{"formula": "La2PtNi3", "sg": "R-3m", "xc": "DFT-r2SCAN", "formation energy per atom [eV/atom]": -0.52}
{"formula": "Nb2Si3C5", "sg": "I-4m2", "xc": "MACE-MPA-0 (machine-learned potential)", "formation energy per atom [eV/atom]": -0.07}
{"formula": "Lu2La2Ge2O", "sg": "I4/mmm, No. 139", "xc": "SevenNet-0 (machine-learned potential)", "formation energy per atom [eV/atom]": -1.51}
{"formula": "Fe3Co6Ni2Pd4", "sg": "Cm", "case": "Cm order with 33% unlike pairs", "xc": "PET-OMat-S (machine-learned potential)", "formation energy per atom [eV/atom]": 0.08}